Computed values

When Co2Si3 [P63/mmc] is calculated with r²SCAN, the K$_0$ is 188 GPa.
We ran GGA-PBEsol on SrSc$_2$O$_2$ [I4/mmm] and found that its volumetric mass density is 3.04 g/cm3, its signed distance to the hull of all other phases (positive above) is 159 meV/atom and its electronic DOS g(E$_F$) is 0.57 per eV per atom.